First-principles data

- hexagonal Re2B3 (P6_3/mmc): DFT-r2SCAN bulk modulus 359 GPa